1. monoclinic platinum palladium telluride (PtPdTe4) (space group P21/c, no. 14), (001) facet, 13.3 Å thin film: r2SCAN+rVV10 calculated bandgap energy 0.00 eV
2. orthorhombic hafnium zirconium nitride (HfZr2N3) (space group Immm, no. 71), (001) facet, 19.3 Å thin film: GGA-PBE vacuum work function 2.78 eV
3. orthorhombic ZrNb2 intermetallic (space group Fmmm, no. 69), (010) facet, 4.9 Å thin film: revPBE calculated bandgap energy 0.00 eV
4. monoclinic cadmium tin oxide (CdSnO3) (space group C2/m, no. 12), (001) facet, 7.0 Å thin film: HSE06@PBE IP 8.81 eV
5. orthorhombic MoW2Ge2Si4 (space group Imm2, no. 44), neutral W-site vacancy, 27-atom supercell, referenced to the pure elements: RPBE (remark: doubtful: it includes the strain energy of another functional's geometry) ΔE_f 2.47 eV
6. monoclinic Cd4SSe3 (space group Cm, no. 8): Stillinger-Weber (force field) average volume per atom 26.9 Å^3/atom
7. trigonal GeSSe (space group P3m1, no. 156), isolated sheet, 3 monolayers: PBEsol+D3 (remark: doubtful) vacuum work function 5.55 eV
8. orthorhombic hafnium zirconium silicide (HfZrSi2) (space group Pmn21, no. 31), (100) facet, 7.5 Å thin film: GGA-PBE electronic density of states near the Fermi level (within about 0.2 eV) 0.451 states/eV per atom
9. rhombohedral scandium oxide (Sc2O3) (space group R-3c, no. 167), (0001) facet, 7.2 Å thin film: r2SCAN meta-GGA IP 8.75 eV
10. tetragonal In3P2Sb (space group I-4m2, no. 119), (100) facet, 4.3 Å thin film: GGA-PBEsol mean nearest-neighbor separation 2.537 Å, z_max − z_min of the slab's atomic positions 4.771 Å, minimum interatomic distance 2.474 Å
11. trigonal tin germanide (SnGe2) (space group P3m1, no. 156): r2SCAN meta-GGA cell parameter a 4.236 Å, cell length c 10.38 Å
12. WCu2P2Cl2, Nb-on-W substitution in a sheet, 1 in every 4 substituted: r2SCAN meta-GGA cell spin magnetic moment 1 Bohr magnetons, largest local magnetic moment (spin contribution) 0.174 Bohr magnetons